Calculated properties

Within PBEsol (partly with r2SCAN force constants) + T-matrix and Boltzmann transport, a B_As center in zinc-blende InAs (F-43m) ([defect] = 1×10²⁰ cm⁻³, q = -2, ignoring scattering from mobile carriers) (remark: the same calculation in r2SCAN missed its lab check on dopants that give free carriers; the defect's scattering is probably a little low; the host's gap nearly or wholly closes in this functional) is found to have a mean phonon-defect scattering rate from the force-constant change alone (0.5 THz) of 0.041 ns⁻¹, a mean phonon-defect scattering rate from the force-constant change alone (1 THz) of 1.8 ns⁻¹, a mean phonon-defect scattering rate from the force-constant change alone (1.5 THz) of 39 ns⁻¹ and a mean phonon-defect scattering rate from the force-constant change alone (2 THz) of 51 ns⁻¹.